Calculated properties

- InZn6SrBa (space group P3m1, trigonal): r²SCAN+SOC heat of formation -0.22 eV per atom
- Ca2Ag6Zn (space group P-3m1): DFT (PBEsol) heat of formation -0.20 eV per atom
- RuBa2O2Se2 (space group C2/m, monoclinic): SevenNet-0 (machine-learned potential) heat of formation -1.58 eV per atom
- ZrCaLi2As4 (space group P4mm, tetragonal): DFT (PBEsol) heat of formation -0.83 eV per atom